Simulation summary

Task: estimate the optB86b-vdW result for an antiparallel-stacked SnS2 bilayer (interlayer sliding, AbC AcB → AbC BaC) (compressive normal stress of 4 GPa across the layers, letters run bottom to top, capital letters denote anions) (remark: not checked against measurements; this method probably binds layers somewhat too strongly).
Answer: activation energy for interlayer sliding 57.24 meV per unit cell and activation energy per unit area for layer sliding 4.909 meV Å⁻²

Q: What does r2SCAN+rVV10 give for an antiparallel bilayer of CdI2-type ZnI2 sliding from AbC AcB to AbC BaC stacking (sites lettered from the bottom, anions in capitals) (remark: not checked against measurements; rough, as the fitted sliding curve is poor)?
A: The activation energy for interlayer sliding is 13.86 meV per unit cell and the activation energy per unit area for layer sliding is 0.983 meV Å⁻².

Task: estimate the r2SCAN+rVV10 result for a bilayer of GaSe-type Ga2SSe (S-Ga-Ga-Se from the bottom) sliding from AbbA BccB to AbbA CaaC stacking (registry given bottom first, anions in caps) (remark: not checked against measurements).
Answer: sliding barrier (out of AbbA CaaC stacking) 12.36 meV per unit cell